Computed values

r2SCAN+rVV10 with HSE06 band edges predicts that chalcopyrite-type CuPN₂(101) with a cubic Ca(100) overlayer (remark: this method failed a lab check: a barrier's change between two metals on one substrate) has an n-type Schottky barrier height of 1.67 eV and a p-type Schottky barrier height of 1.62 eV.

r2SCAN+rVV10 with HSE06 band edges predicts that Ta₃N₅(110) (pseudobrookite type) covered by CuPd(110) has an n-type Schottky barrier height of 0.71 eV.

r2SCAN+rVV10 with HSE06 band edges predicts that tetragonal MgF₂(100) with a hexagonal MnAs(10-10) overlayer (remark: this method failed a lab check: a barrier's change between two metals on one substrate) has an n-type Schottky barrier height of 3.11 eV and a p-type Schottky barrier height of 6.52 eV.

r2SCAN with HSE06 band edges gives Ru on top of Ge(110) an n-type Schottky barrier height of 0.38 eV and a p-type Schottky barrier height of 0.27 eV. In the lab, Ru on Ge shows a Schottky barrier for electrons of 0.38 eV (300 K, n-type; average where reported values spread).

r2SCAN+rVV10 with HSE06 band edges gives Cmcm ScGe(001) on R-3c AlF3(01-12) (remark: this method failed a lab check: a barrier's change between two metals on one substrate) an n-type Schottky barrier height of 2.18 eV and a p-type Schottky barrier height of 8.56 eV.

r2SCAN+rVV10 with HSE06 band edges gives LiTaO₃(10−10) (lithium niobate type) covered by CuAu(101) an n-type Schottky barrier height of 1.69 eV.

r2SCAN+rVV10 with HSE06 band edges gives palmierite-type Ba₃V₂O₈(0001) with a monoclinic MoO₂(010) overlayer (remark: this method failed a lab check: a barrier's change between two metals on one substrate) an n-type Schottky barrier height of 4.53 eV and a p-type Schottky barrier height of 0.81 eV.

r2SCAN+rVV10 with HSE06 band edges predicts that 2H-AgAlO₂(10-10) with an antiperovskite Ti₃AlC(100) overlayer (remark: this method failed a lab check: a barrier's change between two metals on one substrate) has an n-type Schottky barrier height of 0.98 eV and a p-type Schottky barrier height of 1.89 eV.

r2SCAN with HSE06 band edges gives Ti on top of AlN(10-10) (remark: this method failed its lab check) an n-type Schottky barrier height of 2.00 eV and a p-type Schottky barrier height of 3.61 eV.

r2SCAN+rVV10 with HSE06 band edges gives monolayer MoSi2N4 on VTe2 (remark: this method failed a lab check: a barrier's change between two contacts, against spectra) an n-type Schottky barrier height of 1.063 eV and a p-type Schottky barrier height of 1.314 eV.

r2SCAN with HSE06 band edges predicts that In on top of AlGaN₂(0001) (remark: this method failed its lab check) has an n-type Schottky barrier height of 1.53 eV and a p-type Schottky barrier height of 2.66 eV.

r2SCAN+rVV10 with HSE06 band edges gives Pm-3m TiRu(100) on Imm2 SrSi6N8(100) (remark: this method failed a lab check: a barrier's change between two metals on one substrate) an n-type Schottky barrier height of 1.67 eV and a p-type Schottky barrier height of 2.77 eV.

r2SCAN with HSE06 band edges gives ZrIr₂ on top of AlGaSb₂(001) (remark: this method failed its lab check) an n-type Schottky barrier height of 0.55 eV and a p-type Schottky barrier height of 0.30 eV.

r2SCAN+rVV10 with HSE06 band edges predicts that orthorhombic CsS(101) with a bcc V(110) overlayer (remark: this method failed a lab check: a barrier's change between two metals on one substrate) has an n-type Schottky barrier height of 0.28 eV and a p-type Schottky barrier height of 2.43 eV.

r2SCAN+rVV10 with HSE06 band edges predicts that tetragonal AlInP₂(100) [zincblende (110)] with an orthorhombic Co₂Si(001) overlayer (remark: this method failed a lab check: a barrier's change between two metals on one substrate) has an n-type Schottky barrier height of 1.18 eV and a p-type Schottky barrier height of 1.01 eV.

r2SCAN with HSE06 band edges gives ZrNi₃ on top of 6H-SiC(0001) (remark: this method failed its lab check) an n-type Schottky barrier height of 1.26 eV and a p-type Schottky barrier height of 1.65 eV.

r2SCAN+rVV10 with HSE06 band edges predicts that chalcopyrite CuInTe₂(001) with a cubic LaCd(100) overlayer (remark: this method failed a lab check: a barrier's change between two metals on one substrate) has an n-type Schottky barrier height of 0.41 eV and a p-type Schottky barrier height of 0.42 eV.

r2SCAN with hybrid band edges predicts that the Ge₇Sn–a-Al₂O₃ interface (remark: a learned potential made the glass; this method failed its lab check) has a conduction band offset (barrier for electrons) of 3.149 eV and a valence band offset (barrier for holes) of 4.082 eV.

r2SCAN with hybrid band edges gives the GaN–a-Si₂Y₂O₇ interface (remark: a learned potential made the glass; this method failed a lab check: barrier for electrons) a conduction band offset (barrier for electrons) of 2.615 eV.

r2SCAN with HSE06 band edges gives Zr₅Pb₃ on top of diamond(110) (remark: this method failed its lab check) an n-type Schottky barrier height of 4.07 eV and a p-type Schottky barrier height of 1.22 eV.

r2SCAN+rVV10 with HSE06 band edges gives P4/nmm ZrS(001) on P-4m2 AlGaAs2(001) [zincblende (100)] (remark: this method failed a lab check: a barrier's change between two metals on one substrate) an n-type Schottky barrier height of 1.35 eV and a p-type Schottky barrier height of 0.40 eV.

r2SCAN with HSE06 band edges predicts that MoSi₂ on top of N-terminated diamond(001) (remark: this method failed its lab check) has an n-type Schottky barrier height of 3.24 eV and a p-type Schottky barrier height of 2.06 eV.

r2SCAN+rVV10 with HSE06 band edges predicts that a Sn(100) contact to single-layer PtS₂ (remark: this method failed a lab check: a barrier's change between two contacts, against spectra) has an n-type Schottky barrier height of 0.725 eV and a p-type Schottky barrier height of 1.926 eV.

r2SCAN+rVV10 with HSE06 band edges gives tetragonal ZrO₂(100) with a rutile IrO₂(100) overlayer (remark: this method failed a lab check: a barrier's change between two metals on one substrate) an n-type Schottky barrier height of 2.72 eV and a p-type Schottky barrier height of 2.97 eV.